Computed values

Bi7SbTe12 [Pm]; PET-OMAD-S+D3(BJ) (machine-learned potential); shear modulus (Hill average) 17.91 GPa; Young's modulus (Hill average) 47.14 GPa; Poisson's ratio (Hill average) 0.316; longitudinal speed of sound in a polycrystal 2.808 km/s; transverse speed of sound in a polycrystal 1.456 km/s; elastic Debye temperature 155.1 K
intermetallic Ti3ZrRu4 [C2/m]; MACE-MPA-0 (machine-learned potential); shear modulus (Hill average) 84.72 GPa; Young's modulus (Hill average) 223.2 GPa; Poisson's ratio (Hill average) 0.318; longitudinal speed of sound in a polycrystal 6.061 km/s; transverse speed of sound in a polycrystal 3.134 km/s; elastic Debye temperature 420.0 K
La2SnN2Se2 [I4/mmm]; PET-OMat-S+D3(BJ) (machine-learned potential); shear modulus (Hill average) 54.01 GPa; Young's modulus (Hill average) 135.9 GPa; elastic constant C11 189.2 GPa; elastic constant C12 100.8 GPa; elastic constant C13 40.19 GPa; elastic constant C33 135.0 GPa
BaAlTe2F [P4/mmm], using the BaScTe2F cell parameters; PET-MAD-S 1.6 (machine-learned potential); shear modulus (Hill average) 25.84 GPa; Young's modulus (Hill average) 61.78 GPa; elastic constant C11 62.42 GPa; elastic constant C12 24.01 GPa; elastic constant C13 16.22 GPa; elastic constant C33 66.86 GPa
intermetallic NbRuCoPt [Pmmm]; PET-OMat-S (machine-learned potential); shear modulus (Hill average) 137.2 GPa; Young's modulus (Hill average) 343.3 GPa; Poisson's ratio (Hill average) 0.252; longitudinal speed of sound in a polycrystal 5.642 km/s; transverse speed of sound in a polycrystal 3.251 km/s; elastic Debye temperature 442.4 K
calcium palladium sulfide Ca4PdS6 [R-3c]; PBEsol; shear modulus (Hill average) 22.62 GPa; Young's modulus (Hill average) 58.94 GPa; elastic constant C11 84.33 GPa; elastic constant C12 38.76 GPa; elastic constant C13 27.76 GPa
BiGaSO6 [P312]; HSE06; shear modulus (Hill average) 77.34 GPa; Young's modulus (Hill average) 201.9 GPa; elastic constant C11 324.2 GPa; elastic constant C12 157.5 GPa; elastic constant C13 97.92 GPa; elastic constant C33 237.7 GPa
Sc2H2FBr3 [P3m1]; PET-MAD-S 1.6+D3(BJ) (machine-learned potential); shear modulus (Hill average) 24.87 GPa; Young's modulus (Hill average) 62.66 GPa; elastic constant C11 147.2 GPa; elastic constant C12 48.16 GPa; elastic constant C13 9.51 GPa; elastic constant C33 44.19 GPa
Na2ScSbS4 [P2/m]; PBEsol; shear modulus (Hill average) 31.91 GPa; Young's modulus (Hill average) 79.19 GPa; Poisson's ratio (Hill average) 0.241; longitudinal speed of sound in a polycrystal 5.273 km/s; transverse speed of sound in a polycrystal 3.081 km/s
lanthanum copper oxide LaCu7O12 [Im-3]; MACE-MPA-0 (machine-learned potential); shear modulus (Hill average) 59.75 GPa; Young's modulus (Hill average) 160.1 GPa; elastic constant C11 238.7 GPa; elastic constant C12 130.9 GPa; elastic constant C44 63.98 GPa; Poisson's ratio (Hill average) 0.340
iron aluminum germanide Fe5Al4Ge [P4/mmm]; r2SCAN (remark: doubtful); shear modulus (Hill average) 77.19 GPa; Young's modulus (Hill average) 196.1 GPa; elastic constant C11 248.3 GPa; elastic constant C12 147.5 GPa; elastic constant C13 103.2 GPa; elastic constant C33 148.4 GPa
Li2InAsI6 [R-3]; MACE-MPA-0 (machine-learned potential); shear modulus (Hill average) 6.66 GPa; Young's modulus (Hill average) 16.71 GPa; elastic constant C11 26.13 GPa; elastic constant C12 7.99 GPa; elastic constant C13 5.94 GPa; elastic constant C33 14.71 GPa
CrB3 [R-3m], on the lattice of MoB3; PBEsol; shear modulus (Hill average) 142.1 GPa; Young's modulus (Hill average) 319.4 GPa; elastic constant C11 433.1 GPa; elastic constant C12 80.18 GPa; elastic constant C13 48.40 GPa; elastic constant C33 177.0 GPa
intermetallic Mo2NiCo [P4/mmm], using the Mo2RhCo cell parameters; MACE-MPA-0 (machine-learned potential); shear modulus (Hill average) 78.94 GPa; Young's modulus (Hill average) 205.1 GPa; elastic constant C11 253.0 GPa; elastic constant C12 158.0 GPa; elastic constant C13 116.1 GPa; elastic constant C33 247.3 GPa
silver gallium sulfide AgGaS2 [R-3m]; r2SCAN; shear modulus (Hill average) 17.17 GPa; Young's modulus (Hill average) 47.78 GPa; elastic constant C11 107.4 GPa; elastic constant C12 38.36 GPa; elastic constant C13 38.01 GPa; vs measured: AgGaS2 (I-42d): shear modulus = 19 GPa, Young's modulus = 52 GPa
Cd6SSeTe4 [P3m1]; Stillinger-Weber (force field); shear modulus (Hill average) 23.44 GPa; Young's modulus (Hill average) 60.28 GPa; elastic constant C11 79.34 GPa; elastic constant C12 32.25 GPa; elastic constant C13 28.64 GPa; elastic constant C33 84.39 GPa